{"formula": "CdZn4Te4Se", "sg": "#44", "case": "substitutional Cr impurity at the Zn site", "xc": "r2SCAN+rVV10, against HSE06's band edges", "donor energy level below the bottom of the conduction band [eV]": 1.65, "acceptor charge transition level referenced to the VBM [eV]": 1.35, "deepest defect energy level (above the VBM or below the CBM, whichever is closer) [eV]": 0.68}
{"formula": "Bi2OS2", "sg": "P4/nmm", "case": "(001) surface", "xc": "r2SCAN+D4", "surface formation energy [J m-2]": 0.27}
{"formula": "KSnO2", "sg": "#2", "xc": "r2SCAN", "self-trapped electron level depth [eV]": 1.98, "E_ST (electron) [eV]": 0.42, "small electron polaron binding energy on a metal or metalloid site [eV]": 0.42}
{"formula": "rutile SnO2", "case": "start: r²SCAN", "xc": "G0W0 from r2SCAN", "minimum direct gap from r²SCAN-based G₀W₀ [eV]": 3.41, "smallest vertical gap minus band gap by single-shot GW on r2SCAN orbitals [eV]": 0.00, "experiment": "band gap = 3.6 eV (tetragonal)"}